Crystal & Space group & Case & Method & Remark & Result \\
\hline
K2CoF2Br2 & C2/m & +2% biaxial strain in the (001) plane & CHGNet 0.3.0 (machine-learned potential) & - & E(ε) − E(0) 1.646 meV atom⁻¹; avg. in-plane stress (+ = tension) 0.541 GPa \\
Ca2HfZrSbP3 & Pm & +1% biaxial strain in the (001) plane, other dimensions held & PET-MAD-S 1.6 (machine-learned potential) & - & E(ε) − E(0) 2.504 meV atom⁻¹; avg. in-plane stress (+ = tension) 1.731 GPa \\
YSc2In2N5 & Cm & +4.5% biaxial strain in the (001) plane, other dimensions held & GGA-PBEsol & - & E(ε) − E(0) 61.21 meV atom⁻¹; avg. in-plane stress (+ = tension) 15.62 GPa \\
GaNbO4 & F-43m & -0.75% uniaxial strain along [110] & LAK & - & E(ε) − E(0) 0.373 meV atom⁻¹; axial stress under uniaxial loading (tensile positive) -0.463 GPa \\
La2CrMoO8 & C2 & +2% uniaxial strain along [001] & SevenNet-0 (machine-learned potential) & - & E(ε) − E(0) 1.021 meV atom⁻¹; axial stress under uniaxial loading (tensile positive) 1.012 GPa \\
Cd2SnO4 & Pbam & -1.2% biaxial strain in the (100) plane & r²SCAN & - & E(ε) − E(0) 2.889 meV atom⁻¹; avg. in-plane stress (+ = tension) -3.078 GPa \\
CoAlGe & P4/nmm & +2% biaxial strain in the (110) plane & PET-OMat-S (machine-learned potential) & - & E(ε) − E(0) 8.788 meV atom⁻¹; avg. in-plane stress (+ = tension) 4.735 GPa \\
α′-Ag3In & Pm-3m & +2.25% shear strain between [001] and [110] & LDA & doubtful & E(ε) − E(0) 0.242 meV atom⁻¹ \\
chalcopyrite ZnSnP2 & I-42d & +1.6% uniaxial strain along [001] & LDA & - & E(ε) − E(0) 1.431 meV atom⁻¹; axial stress under uniaxial loading (tensile positive) 1.348 GPa \\
SrCu2O2 & I41/amd & +1.6% uniaxial strain along [110] & r²SCAN+D4 & - & E(ε) − E(0) 0.688 meV atom⁻¹; axial stress under uniaxial loading (tensile positive) 0.951 GPa \\
GaAl2PAs2 & I-4m2 & +3.6% biaxial strain in the (001) plane & GFN1-xTB (tight binding) & - & E(ε) − E(0) 14.28 meV atom⁻¹; avg. in-plane stress (+ = tension) 2.689 GPa \\
Sc2GaN3 & P-3m1 & +0.5% biaxial strain in the (0001) plane & GGA-PBEsol & - & E(ε) − E(0) 0.720 meV atom⁻¹; avg. in-plane stress (+ = tension) 2.495 GPa \\
In2Al2P3As & P-4m2 & +3% uniaxial strain along [110] & PET-MAD-S 1.6 (machine-learned potential) & - & E(ε) − E(0) 4.714 meV atom⁻¹; axial stress under uniaxial loading (tensile positive) 2.176 GPa \\
SnHfSiGeO7 & P1 & -3.6% uniaxial strain along [001] & rev-vdW-DF2 & - & E(ε) − E(0) 5.027 meV atom⁻¹; axial stress under uniaxial loading (tensile positive) -3.223 GPa \\
Al4NP2As & Pmm2 & +1% uniaxial strain along [001], other dimensions held & LDA & - & E(ε) − E(0) 0.617 meV atom⁻¹; axial stress under uniaxial loading (tensile positive) 1.243 GPa \\
In2Al4P3As3 & P3m1 & +2% biaxial strain in the (0001) plane, other dimensions held & r²SCAN & - & E(ε) − E(0) 10.27 meV atom⁻¹; avg. in-plane stress (+ = tension) 3.364 GPa \\